First-principles data

Calculations on HfCo6Ge3Si3 (space group P-6m2) with DFT-PBEsol yield a formation energy of -0.56 eV per atom.
Calculations on BaSrHf2O6 (space group Amm2) with MACE-MPA-0 (machine-learned potential) (remark: without LO-TO splitting) yield a highest zone-center phonon of 705 cm⁻¹.
Calculations on Hf2ZrGeO8 (space group Pmm2) with MACE-MPA-0 (machine-learned potential) yield a volume of 11.2 Å³ per atom.
With PW91, we obtain for Ca2ScNbO6 (space group P4/mmm) a volume of 13.3 Å³ per atom.
Calculations on Ag (space group Fm-3m) (-1% uniaxial strain along [001]) with DFT-r2SCAN yield a density of states within about 0.2 eV of the Fermi level of 0.262 states/eV per atom and a mean Fermi velocity of 14.64 10⁵ m/s.
Calculations on a 2D form of SnZnS2 with DFT-PBE yield an electron effective mass of 0.55 electron masses.
With PET-OMat-S (machine-learned potential), we obtain for In2GaN3 (space group Pm) a lowest optical phonon at the zone centre (negative if imaginary) of 79.37 cm⁻¹.
Calculations on CdCu3O4 (space group Pm) (+3.6% biaxial strain in the (001) plane) with DFT-PBEsol yield a longest distance from O to its first shell of neighbours of 2.206 Å and a strain normal to the (001) plane of -5.362 %.